InGaZnO4 (amorphous, low density, 4.75 g/cm³), 12 O atoms (those within 4 Å of the defect) at an O vacancy holding one H (charge +1; as H on metal; the missing O was bonded to 2 In and 1 Ga; nearest metals Ga at 1.8 Å, In at 2.3 Å, In at 2.7 Å, Zn at 3.2 Å and In at 3.5 Å) / r²SCAN (remark: not checked against measurements; a learned potential made the glass; without the cell's charged background, about 0.2 eV higher per unit of positive charge) / mean initial-state O 1s binding-energy shift (relative to the same atoms without the defect): 0.22 eV